Simulation summary

With PBEsol on HSE06 geometries, we obtain for the Nb-N pair (Nb_Hf–N_O) in monoclinic hafnium oxide (P2₁/c) (charge -1, spin 1/2, on the O site with 4 Hf at a mean 2.20 Å, about C1 symmetry, nucleus: Hf with 6 O at 2.06 to 2.25 Å and 1 N at 2.12 Å, 3.34 Å from the atom with the most spin, mean of 2 alike) a spin density integrated over the atom's Voronoi cell of 0.012 electrons.

With DD-PBE0 on HSE06 geometries, we obtain for a Ta atom occupying a Si lattice site (Ta_Si) in 4H-silicon carbide (P6₃mc) (4H polytype, charge -1, spin 1, on the quasi-cubic site of Si, about C3v symmetry, nucleus: Si with 4 C at 1.88 to 1.90 Å, 4.54 Å from the atom with the most spin, mean of 3 alike) a spin density integrated over the atom's Voronoi cell of 0.003 electrons.